crystal, symmetry, theory, remark, density of states within about 0.2 eV of the Fermi energy [states/eV per atom], spin polarization near the Fermi level [%], highest spin moment of any atom [μB]
Mn2RuNbO6, R3, PW91, not the ground state, 0.368, 99.87, 4.167